DFT results

| Formula | Symmetry | Theory | Enthalpy of formation [eV per atom] |
|---|---|---|---|
| CaYAuAg | F-43m | OFR2 | -0.55 |
| Ca7LaZn2 | Amm2 | PBEsol | -0.03 |
| Zr8MgAl | P4/m | PET-OMat-S (machine-learned potential) | -0.08 |
| LuScAs2O8 | I-4m2 | LDA | -2.65 |